Calculated properties

r2SCAN gives a (10-10)-oriented surface of hexagonal MoCr2 intermetallic (P63/mmc, no. 194) (8.2 Å thin film) (remark: doubtful: the cells may differ in a second way, such as a distortion that only some of them made, so their differences needn't come from the stated change) a mean distance to the nearest neighbour of 2.361 Å, a distance between the film's outermost nuclei of 6.970 Å and a shortest distance between two atoms of 2.021 Å.
HSE06 predicts that the (11-20) surface of In3AlO6 (P-6m2) (3.4 Å film) has a mean distance to the nearest neighbour of 1.926 Å, a distance between the film's outermost nuclei of 2.118 Å and a shortest distance between two atoms of 1.727 Å.
r2SCAN gives a (1 0 0)-oriented surface of tetragonal BaAuSn3 intermetallic (I4mm, no. 107) (7.5 Å thin film) a mean distance to the nearest neighbour of 2.927 Å, a distance between the film's outermost nuclei of 5.241 Å and a shortest distance between two atoms of 2.667 Å.
r2SCAN gives the (100) surface of MgHfBi (P4/nmm) (4.3 Å film) a mean distance to the nearest neighbour of 3.009 Å, a distance between the film's outermost nuclei of 3.027 Å and a shortest distance between two atoms of 2.947 Å.
r2SCAN gives a (10-10)-oriented surface of hexagonal Hf3Ir2CuAl3 intermetallic (P-62m, no. 189) (6.2 Å thin film) a mean distance to the nearest neighbour of 2.596 Å, a distance between the film's outermost nuclei of 4.673 Å and a shortest distance between two atoms of 2.494 Å.
PBEsol gives a (11-20) film of LaYO2 (about 13 Å thick (on the ordered crystal's own axes), with Sc for the outermost La) a mean distance to the nearest neighbour of 2.162 Å, a height between the outermost atoms of 11.20 Å and a distance from a replaced site to the nearest atom of the rest of the film of 1.984 Å.
r2SCAN predicts that a (1 0 0)-oriented surface of orthorhombic platinum silicide (Pt3Si) (Pnma, no. 62) (13.8 Å thin film) has a mean distance to the nearest neighbour of 2.357 Å, a distance between the film's outermost nuclei of 12.86 Å and a shortest distance between two atoms of 2.265 Å.
HSE06 gives a (1 0 0)-oriented surface of tetragonal lithium silver molybdenum oxide (LiAgMoO4) (I-4, no. 82) (7.6 Å thin film) a mean distance to the nearest neighbour of 1.848 Å, a distance between the film's outermost nuclei of 7.474 Å and a shortest distance between two atoms of 1.735 Å.
PBEsol predicts that a (010) thin film of HfZr3Nb intermetallic (around 14 Å in thickness, indices relative to the ordered structure's axes, outermost Zr exchanged for Sc) has a mean distance to the nearest neighbour of 2.849 Å, a height between the outermost atoms of 13.49 Å and a distance from a replaced site to the nearest atom of the rest of the film of 2.800 Å.
HSE06 predicts that the (1 0 0) tetragonal Sr2OPo surface (P4/nmm, no. 129) (9.6 Å thin film) has a mean distance to the nearest neighbour of 2.607 Å, a distance between the film's outermost nuclei of 7.502 Å and a shortest distance between two atoms of 2.279 Å.
PBEsol gives a (0001) thin film of cobalt silicide (Co2Si3) (thickness ≈ 9 Å, Ge substituted for the outermost Si) a mean distance to the nearest neighbour of 2.308 Å, a height between the outermost atoms of 8.263 Å and a distance from a replaced site to the nearest atom of the rest of the film of 2.480 Å.
r2SCAN gives a (0 0 1)-oriented surface of monoclinic Pd4Au2Cu5 intermetallic (C2/m, no. 12) (11.6 Å thin film) a mean distance to the nearest neighbour of 2.594 Å, a distance between the film's outermost nuclei of 10.94 Å and a shortest distance between two atoms of 2.537 Å.
r2SCAN gives a (0 0 1)-oriented surface of tetragonal BaIn2Ir4Sn4 intermetallic (I-42m, no. 121) (9.6 Å thin film) a mean distance to the nearest neighbour of 2.678 Å, a distance between the film's outermost nuclei of 8.713 Å and a shortest distance between two atoms of 2.548 Å.
r2SCAN predicts that a (1 0 0)-oriented surface of tetragonal yttrium platinum gallium silicide (YPt2GaSi) (P4/nmm, no. 129) (4.1 Å thin film) has a mean distance to the nearest neighbour of 2.486 Å, a distance between the film's outermost nuclei of 2.752 Å and a shortest distance between two atoms of 2.348 Å.
r2SCAN gives the (001) surface of Nb2O2F3 (C2/c) (8.1 Å film) a mean distance to the nearest neighbour of 1.958 Å, a distance between the film's outermost nuclei of 9.434 Å and a shortest distance between two atoms of 1.850 Å.
PBEsol gives a (1 0 0)-oriented surface of triclinic Pt7Ni4 intermetallic (P-1, no. 2) (4.5 Å thin film) a mean distance to the nearest neighbour of 2.411 Å, a distance between the film's outermost nuclei of 3.153 Å and a shortest distance between two atoms of 2.331 Å.
HSE06 predicts that the (0 1 0) orthorhombic BeCd2SeTe2 surface (Imm2, no. 44) (4.3 Å thin film) has a mean distance to the nearest neighbour of 2.502 Å, a distance between the film's outermost nuclei of 3.990 Å and a shortest distance between two atoms of 2.314 Å.
r2SCAN gives a (0 0 1)-oriented surface of tetragonal YIr4Ga6 intermetallic (I-42m, no. 121) (13.8 Å thin film) a mean distance to the nearest neighbour of 2.502 Å, a distance between the film's outermost nuclei of 12.80 Å and a shortest distance between two atoms of 2.394 Å.
HSE06 predicts that the (10-10) α-UO3 surface (P-3m1, no. 164) (16.3 Å thin film) has a mean distance to the nearest neighbour of 2.107 Å, a distance between the film's outermost nuclei of 15.14 Å and a shortest distance between two atoms of 2.018 Å.
r2SCAN gives a (1 1 0)-oriented surface of tetragonal MnPd4 intermetallic (I4/m, no. 87) (8.6 Å thin film) (remark: not the ground state) a mean distance to the nearest neighbour of 2.687 Å, a distance between the film's outermost nuclei of 7.588 Å and a shortest distance between two atoms of 2.662 Å.
PBEsol gives a (1 0 0)-oriented surface of orthorhombic Co2Al intermetallic (Cmmm, no. 65) (4.0 Å thin film) a mean distance to the nearest neighbour of 2.376 Å, a distance between the film's outermost nuclei of 2.294 Å and a shortest distance between two atoms of 2.289 Å.
r2SCAN gives a (11-20)-oriented surface of hexagonal barium palladium arsenide (BaPdAs) (P-6m2, no. 187) (8.6 Å thin film) a mean distance to the nearest neighbour of 2.734 Å, a distance between the film's outermost nuclei of 6.567 Å and a shortest distance between two atoms of 2.431 Å.
PBEsol gives the (100) surface of Sc6RuCo (I4/mmm) (8.9 Å film) a mean distance to the nearest neighbour of 2.709 Å, a distance between the film's outermost nuclei of 6.687 Å and a shortest distance between two atoms of 2.482 Å.
r2SCAN predicts that a (10-11)-oriented surface of trigonal Mg6PtAg2 intermetallic (P-3m1, no. 164) (3.7 Å thin film) has a mean distance to the nearest neighbour of 2.678 Å, a distance between the film's outermost nuclei of 2.751 Å and a shortest distance between two atoms of 2.557 Å.
PBEsol predicts that the (100) surface of NaNpCO5 (Pmn21) (12.2 Å film) has a mean distance to the nearest neighbour of 1.605 Å, a distance between the film's outermost nuclei of 11.25 Å and a shortest distance between two atoms of 1.250 Å.
r2SCAN gives a (0 1 0)-oriented surface of orthorhombic Ir5Rh4 intermetallic (Immm, no. 71) (8.1 Å thin film) a mean distance to the nearest neighbour of 2.588 Å, a distance between the film's outermost nuclei of 6.490 Å and a shortest distance between two atoms of 2.562 Å.
r2SCAN predicts that the (110) surface of TiTa2Ru4Al (P4/mmm) (10.9 Å film) has a mean distance to the nearest neighbour of 2.599 Å, a distance between the film's outermost nuclei of 9.068 Å and a shortest distance between two atoms of 2.506 Å.
HSE06 gives a (1 0 1)-oriented surface of tetragonal calcium cobalt fluoride (CaCoF4) (I41/a, no. 88) (9.4 Å thin film) a mean distance to the nearest neighbour of 2.037 Å, a distance between the film's outermost nuclei of 8.625 Å and a shortest distance between two atoms of 1.968 Å.
r2SCAN+D3(BJ) gives an isolated sheet of monoclinic ordered W0.4Mo0.6S0.8Se1.2 (Cm, no. 8) (1-layer-thick film) a mean distance to the nearest neighbour of 2.450 Å, a height between the outermost atoms of 3.531 Å, a lattice constant a of 3.251 Å and a lattice constant b of 28.10 Å.
PBEsol predicts that a (001) thin film of Mg2Zr2Zn intermetallic (around 10 Å in thickness, indices relative to the ordered structure's axes, outermost Mg exchanged for Hg) has a mean distance to the nearest neighbour of 2.917 Å, a height between the outermost atoms of 7.678 Å and a distance from a replaced site to the nearest atom of the rest of the film of 2.992 Å.
r2SCAN predicts that a (11-20)-oriented surface of hexagonal barium tin nitride (Ba3SnN) (P63/mmc, no. 194) (7.6 Å thin film) has a mean distance to the nearest neighbour of 2.832 Å, a distance between the film's outermost nuclei of 7.059 Å and a shortest distance between two atoms of 2.529 Å.
r2SCAN predicts that a (1 0 0)-oriented surface of tetragonal silver tin selenide (AgSn4Se5) (I4/m, no. 87) (9.2 Å thin film) has a mean distance to the nearest neighbour of 2.774 Å, a distance between the film's outermost nuclei of 8.274 Å and a shortest distance between two atoms of 2.727 Å.